r2SCAN+rVV10 gives CeAuSb2 [P4/nmm, #129] a density of 9.61 g/cm³.